First-principles data

Task: estimate the r²SCAN on HSE06 geometries result for a defect pair of a Ga substitutional on Al and an Al vacancy (GaAl–VAl) in 2H-AlN (charge 0, spin 3/2, about Cs symmetry, nucleus: Al with 4 N at 1.86 to 1.89 Å, 1.86 Å from the atom with the most spin, mean of 2 alike, the lower in isotropic coupling's size of 2 such).
Answer: quadrupole coupling eQVzz/h of ²⁷Al -2.76 MHz and net spin on the atom (in its Voronoi cell) -0.002 electrons